Calculated properties

Q: What does r2SCAN give for an In atom (bonded to 4 O; to 5 O without the defect; 2.47 Å from the defect) at an O vacancy holding one H (charge -1; as H on metal; the missing O was bonded to 1 In, 2 Ga and 1 Zn; nearest metals Ga at 1.8 Å, In at 2.5 Å, Ga at 2.5 Å, Zn at 2.7 Å and Zn at 2.9 Å) in a-InGaZnO$_{4}$ (low density, 5.53 g/cc) (remark: not checked against measurements; a learned potential made the glass; it may ionize in a larger cell; metals trap two of the electrons, and in HSE06 such forms are almost never as stable as charge +1; includes a lasting rearrangement of the glass; without the cell's charged background, about 0.2 eV higher per unit of positive charge; with the core hole its sign may differ)?
A: The In 1s BE shift (initial state only) vs. mean In BE of the defect-free film is 0.24 eV and the initial-state indium 1s core-electron binding energy minus that of the same atom without the defect is 0.37 eV.